- Hf2Zr4Ni3Pt3Ge6 (P-4m2, No. 115), under +1.5% shear between [100] and [001]: DFT (PBEsol) CBM effective mass 0.60 mₑ